Calculated properties

- tetragonal LaSc2InN [P4/mmm]: DFT (r2SCAN) formation energy -1.0 eV/atom
- Mo3W3Pt2 [R32]: DFT (r2SCAN) formation energy 0.0 eV/atom
- cubic TiMo2Cu [F-43m]: DFT (r2SCAN) formation energy 0.1 eV/atom
- NaMg2AlTe4 [I-42m]: r2SCAN+D4 formation energy -0.9 eV/atom
- trigonal KNaPH [P3m1]: r2SCAN+D3(BJ)-ATM formation energy -0.4 eV/atom
- tetragonal Ta5MoSi2 [P-4m2]: DFT-PBEsol formation energy -0.3 eV/atom
- tetragonal BaCo2Sn2 [I4/mmm]: SevenNet-l3i5 (machine-learned potential) formation energy -0.2 eV/atom
- RbMgAsBr5Cl [P1]: hybrid DFT (HSE06) formation energy -1.3 eV/atom
- cubic Mg6Bi2N [Fm-3m]: WC formation energy -0.4 eV/atom
- tetragonal CaNiAgSi2 [I-4m2]: DFT-PBEsol formation energy -0.4 eV/atom
- TaNi2Al [Fm-3m]: BEEF-vdW formation energy -0.5 eV/atom
- rhombohedral Cu2ZrCl6 [R-3]: TM (remark: doubtful: it includes the strain energy of another functional's geometry) formation energy -1.2 eV/atom
- triclinic Cd2SnPbGe2P2As2 [P1]: DFT (LDA) formation energy 0.0 eV/atom
- rhombohedral Mg2Zn3S4Te [R3m]: DFT (r2SCAN) formation energy -1.1 eV/atom
- trigonal SrMgAu2In2 [P-3m1]: r2SCAN+SOC formation energy -0.6 eV/atom
- CoNiAl2 [Pmc21]: DFT (r2SCAN) formation energy -0.4 eV/atom
- tetragonal Hg2GeSiSb4 [I-4]: r2SCAN+rVV10+SOC formation energy 0.1 eV/atom
- tetragonal HfSb2 (hafnium diantimonide) [P4/nmm]: DFT (LDA) (remark: doubtful: it includes the strain energy of another functional's geometry) formation energy -0.4 eV/atom
- MgZn2O3 [P-4m2]: DFT-PBEsol formation energy -1.9 eV/atom
- orthorhombic BaLaCuS2Se [Cmcm]: PBEsol+D3 formation energy -1.8 eV/atom
- trigonal Ta2Mo2Se5Te3 [P3m1]: revTPSS (remark: doubtful: it includes the strain energy of another functional's geometry) formation energy -0.6 eV/atom
- orthorhombic Rb4AlGa3Si2Ge2 [Imm2]: DFT-PBEsol formation energy -0.1 eV/atom
- rhombohedral V2CGe [R3m]: SevenNet-0 (machine-learned potential) formation energy -0.5 eV/atom
- orthorhombic Ag2ZnSnS2Se2 [Fmm2]: DFT-PBEsol formation energy -0.3 eV/atom
- hexagonal MnGa2Al6 [P-62m]: r2SCAN+rVV10 (remark: doubtful: it includes the strain energy of another functional's geometry) formation energy 0.0 eV/atom
- rhombohedral CsBa2O6At [R-3]: optB86b-vdW (remark: doubtful: it includes the strain energy of another functional's geometry) formation energy -1.8 eV/atom
- monoclinic Ba4AsBrCl4 [Cm]: DFT (r2SCAN) formation energy -2.5 eV/atom
- Sc4Nb4Sn3Ge [I4mm]: AM05 (remark: doubtful: it includes the strain energy of another functional's geometry) formation energy -0.5 eV/atom
- rhombohedral CaPt5Bi6 [R32]: BEEF-vdW formation energy -0.1 eV/atom
- GaAl2As2Sb [Cm]: DFT (r2SCAN) formation energy -0.4 eV/atom
- NaIn2I3 [Immm]: PET-MAD-S 1.6 (machine-learned potential) formation energy -0.9 eV/atom
- triclinic LiCuGa2Se3S [P1]: DFT-PBEsol formation energy -0.7 eV/atom